Simulation summary

According to DFT (PBEsol), ordered In₀.₅Ga₀.₅As₀.₇₅Sb₀.₂₅(0 1 0) surface (space group Cm) (t_film = 4.2 Å) has a surface energy of 0.40 J/m2.

At the HSE12 level, Cs₂NiPo₂(0 1 0) surface (space group Immm) (t_film = 12.6 Å) (remark: doubtful: it includes the strain energy of another functional's geometry) shows a surface energy of 0.33 J/m2.

According to HISS+SOC, Y₃Sb₂Se(112̄0) surface (space group P3̄m1) (t_film = 4.2 Å) (remark: doubtful: it includes the strain energy of another functional's geometry) has a surface energy of 0.94 J/m2.

According to DFT (r2SCAN), NiCu₄Al₂(112̄0) surface (space group R3m) (t_film = 6.6 Å) has a surface energy of 1.53 J/m2.

According to hybrid DFT (HSE06), MgNiO₃(0001) surface (space group R3̄) (t_film = 18.0 Å) has a surface energy of 0.88 J/m2.

According to DFT (PBEsol), Pt₅Zn₂Al(1 0 0) surface (space group Pbam) (t_film = 13.5 Å) has a surface energy of 2.08 J/m2.

At the MACE-MPA-0 (machine-learned potential) level, the (1 0 0) face of okayamalite (Ca₂B₂SiO₇) (t_film = 3.5 Å) shows a surface energy of 0.94 J/m2.

At the PET-OMat-S (machine-learned potential) level, YNiCuZn(112̄0) surface (space group R3m) (t_film = 6.2 Å) shows a surface energy of 1.30 J/m2.

According to DFT (PBEsol), the (111) surface of Cs2ThCl6 (space group Fm-3m) (6.2 Å film) has a surface energy of 0.04 J/m2.

According to DFT (PBEsol), La₂Pt₂In(1 0 0) surface (space group P4/mbm) (t_film = 3.9 Å) has a surface energy of 1.19 J/m2.

According to PET-MAD-S 1.6 (machine-learned potential), WPt₅(0 1 0) surface (space group Cmmm) (t_film = 11.7 Å) has a surface energy of 1.66 J/m2.

According to HISS, vanadium monoxide(1 0 0) surface (space group P4/nmm) (t_film = 12.6 Å) (remark: doubtful: it includes the strain energy of another functional's geometry) has a surface energy of -0.25 J/m2.

According to DFT (PBEsol), ordered In₀.₅Al₀.₅P₀.₅Sb₀.₅(112̄0) surface (space group P3m1) (t_film = 6.3 Å) has a surface energy of 0.51 J/m2.

At the hybrid DFT (HSE06) level, Ag₂Cu(0 0 1) surface (space group Fmmm) (t_film = 16.4 Å) (remark: doubtful: it includes the strain energy of another functional's geometry) shows a surface energy of 0.83 J/m2.

At the DFT (PBEsol) level, Mo₂Rh₂Pt₅(1 0 0) surface (space group C2/m) (t_film = 12.4 Å) shows a surface energy of 2.52 J/m2.

At the DFT (r2SCAN) level, Ir₃CuZn₄(1 0 0) surface (space group I4/mmm) (t_film = 10.5 Å) shows a surface energy of 1.81 J/m2.